Formula, Space group, System, Functional, Remark, Result
Ag5FH4, "R-3m, rhombohedral", -, hybrid DFT (HSE06), -, E_form 0.01 eV atom⁻¹
CuGaIrRh, "F-43m, cubic", -, MN12-L, -, density of electronic states g(E) within roughly 0.2 eV on either side of the Fermi level 0.770 states/eV per atom; average band velocity magnitude at EF 4.538 10⁵ m/s
W2Ag2CuAl3, P4mm, -, PET-MAD-S 1.6 (machine-learned potential), -, lowest zone-center optical phonon frequency (negative if imaginary) 75.27 cm⁻¹
cubic perovskite BaMoO3, -, biaxially strained by +3.6% in the (001) plane, PBEsol+U, -, lowest zone-center optical phonon frequency (negative if imaginary) 116.0 cm⁻¹
La5Si, Cmmm, -, PET-OMat-S (machine-learned potential), -, V/N 31.5 A^3/atom
Ca2Ni3, P-3m1, on the lattice of Sr2Ni3, DFT (PBEsol), -, density of electronic states g(E) within roughly 0.2 eV on either side of the Fermi level 0.945 states/eV per atom
ILaO4Sb2, "P4/mmm, tetragonal", -, SevenNet-0 (machine-learned potential), -, E_form -1.95 eV atom⁻¹
AuF6Lu, "R-3, rhombohedral", -, WC, doubtful: it relaxed to a cell whose proportions differ from the given one's by over 8%; without LO-TO splitting, top zone-centre optical mode 511 cm⁻¹
MgMn4Nb, "F-43m, cubic", -, MACE-MPA-0 (machine-learned potential), -, lowest zone-center optical phonon frequency (negative if imaginary) 80.09 cm⁻¹
B2Lu2O4SSe, "Cm, monoclinic", -, DFT (PBEsol), -, lowest zone-center optical phonon frequency (negative if imaginary) 72.59 cm⁻¹; mean clamped-ion dielectric constant 4.251; mean long-wavelength refractive index 2.062
TiNbZn4, F-43m, -, PBEsol+DMFT, -, largest persistent d-electron local moment in the paramagnet 0.449 μ_B; highest instantaneous on-site magnetic moment of the d electrons 1.857 μ_B; mass enhancement m*/m 1.297
AuCaSbSr, "F-43m, cubic", -, hybrid DFT (HSE06), -, average electron effective mass 0.31 m_0